First-principles data

AlMg<sub>2</sub>LiO<sub>4</sub> in I-42m
functional: DFT (PBEsol)
C<sub>33</sub>: 136.3 GPa
C<sub>44</sub>: 83.09 GPa
polycrystalline Poisson's ratio ν (Hill average): 0.309
polycrystalline longitudinal elastic wave velocity v<sub>l</sub>: 7.913 km/s
transverse acoustic velocity v<sub>T</sub> in polycrystalline form: 4.162 km/s
Debye temperature (elastic): 621.0 K